Calculated properties

neutral Zn atom interacting with a neutral Ag atom in vacuum, lowest of the calculated electronic states by scalar-relativistic r2SCAN → highest occupied orbital eigenvalue εH at 2.2 Å -4.27 eV, highest occupied orbital eigenvalue εH at 2.4 Å -4.34 eV